Formula  Case  Functional  Remark  Result
bare (111) face of copper  reaction Ru(C6H6)(chd) → Ru(chd)* + C6H6* (Ru(C6H6)(chd) = (benzene)(1,3-cyclohexadiene)ruthenium), A = 0.88 nm², P = 10 Pa  transition-state theory on optB88-vdW//r²SCAN+rVV10  r2SCAN+rVV10 missed its lab check on sticking probabilities; from a constrained structure, not a true saddle; with estimated vibrations  log10 k_fwd (k_fwd in s⁻¹, adsorbed reactant) at 250 °C -1.9
dehydrated a-SiO₂ (1.4 free OH nm⁻², strained and exposed Si)  reaction O-H* + HfCl4 → O-HfCl3* + HCl, A = 1.45 nm², P = 10 Pa  transition-state theory on optB88-vdW//r²SCAN+rVV10  r2SCAN+rVV10 missed its lab check on sticking probabilities; a lower path may exist; one patch of a glass that a learned potential made; the slab has a lower form; with estimated vibrations  log10 k_fwd (k_fwd in s⁻¹, adsorbed reactant) at 250 °C 5.5
bare W(110)  reaction Hf(NEtMe)4 → Hf(NEtMe)3* + NEtMe* (Hf(NEtMe)4 = tetrakis(ethylmethylamido)hafnium) at a full inhibitor layer of butanethiol (bound by BuSH → C4H9S* + ½ H2; 6.1 per nm²), 1.48 nm² cell, gas at 10 Pa  transition-state theory on optB88-vdW//r²SCAN+rVV10  not checked against measurements; a surface atom is drawn up, over an unknown barrier; from a constrained structure, not a true saddle; with estimated vibrations  log10 k_fwd (k_fwd in s⁻¹, adsorbed reactant) at 250 °C -90.7
bare (0001) face of ruthenium  reaction Ru(acac)2(CO)2 → Ru(acac)(CO)2* + acac* (Ru(acac)2(CO)2 = bis(acetylacetonato)dicarbonylruthenium) at a full inhibitor layer of butanethiol (bound by BuSH → C4H9S* + ½ H2; 5.7 per nm²), A = 1.57 nm², P = 10 Pa  transition-state theory on optB88-vdW//r²SCAN+rVV10  not checked against measurements; a structure isn't fully relaxed; a surface atom is drawn up, over an unknown barrier; from a constrained structure, not a true saddle; with estimated vibrations  log10 k_fwd (k_fwd in s⁻¹, adsorbed reactant) at 250 °C -61.3
clean TiN(100)  reaction Ru(tmm)(CO)3 → Ru(tmm)(CO)2* + CO* (Ru(tmm)(CO)3 = tricarbonyl(trimethylenemethane)ruthenium) at a full inhibitor layer of CF3C2H4SH (bound by CF3C2H4SH → C3H4SF3* + ½ H2; 5.6 per nm²), A = 1.78 nm², P = 10 Pa  transition-state theory on optB88-vdW//r²SCAN+rVV10  not checked against measurements; from a constrained structure, not a true saddle; with estimated vibrations  log10 k_fwd (k_fwd in s⁻¹, adsorbed reactant) at 250 °C -71.6
amorphous HfO₂ with 6.7 OH per 100 Å² of surface  reaction O-H* + Hf(NEtMe)4 → O-Hf(NEtMe)3* + HNEtMe (Hf(NEtMe)4 = tetrakis(ethylmethylamido)hafnium) at a full inhibitor layer of ethanol (bound by EtOH + OH* → C2H5O* + H2O; 5.9 per nm²), less one molecule per cell,, A = 1.19 nm², P = 10 Pa  transition-state theory on ωB97M-V//r²SCAN+rVV10  not checked against measurements; crowded by its periodic images; one patch of a glass that a learned potential made; with estimated vibrations  log10 k_fwd (k_fwd in s⁻¹, adsorbed reactant) at 250 °C -11.4
amorphous Al₂O₃ with 7.2 OH per 100 Å² of surface  reaction MoCl5 → MoCl4* + Cl* at a full inhibitor layer of benzoic acid (bound by PhCOOH + OH* → C7H5O2* + H2O; 4.5 per nm²), A = 1.11 nm², P = 10 Pa  transition-state theory on rev-vdW-DF2//r²SCAN+rVV10  not checked against measurements; from a constrained structure, not a true saddle; one patch of a glass that a learned potential made; the slab has a lower form; with estimated vibrations  log10 k_fwd (k_fwd in s⁻¹, adsorbed reactant) at 400 °C -27.0
a-Si₃N₄ with 4.3 NH₂/nm² and 4.3 NH/nm²  reaction N-[C6H12BO2]* + Ru(EtCp)2 → N-Ru(EtCp)* + [C6H12BO2]EtCp (Ru(EtCp)2 = bis(ethylcyclopentadienyl)ruthenium) at a full inhibitor layer of pinacolborane (bound by HBpin + H* → BC6H12O2* + H2; 1.7 per nm²), A = 1.16 nm², P = 10 Pa  transition-state theory on ωB97M-V//r²SCAN+rVV10  not checked against measurements; from a constrained structure, not a true saddle; its edge-sharing tetrahedra may be unusually reactive; one patch of a glass that a learned potential made; the slab has a lower form; with estimated vibrations  log10 k_fwd (k_fwd in s⁻¹, adsorbed reactant) at 250 °C -46.6
wurtzite-type CoO(0001) surface with a bridging OH coverage of 5.7 nm⁻² (model of the native oxide of Co)  reaction O-[C6H11]* + MoCl5 → O-MoCl4* + [C6H11]Cl* at a full inhibitor layer of 3-hexyne (bound by hexyne + H* → C6H11*; 2.8 per nm²), less one molecule per cell,, A = 1.40 nm², P = 10 Pa  transition-state theory on optB88-vdW//r²SCAN+rVV10  not checked against measurements; an unconfirmed saddle; its electronic state is in doubt; this method nearly closes the oxide's gap; with estimated vibrations  log10 k_fwd (k_fwd in s⁻¹, adsorbed reactant) at 400 °C -4.2
clean (001) surface of C54-type TiSi₂  reaction Hf(NMe2)4 → C8H23HfN4* + H* (by C-H scission; Hf(NMe2)4 = tetrakis(dimethylamido)hafnium) at a full inhibitor layer of butylphosphonic acid (bound by BuPO3H2 → PC4H10O3* + H*; 3.8 per nm²), A = 1.57 nm², P = 10 Pa  transition-state theory on optB88-vdW//r²SCAN+rVV10  not checked against measurements; an unconfirmed saddle; the slab has a lower form; with estimated vibrations  log10 k_fwd (k_fwd in s⁻¹, adsorbed reactant) at 250 °C -6.2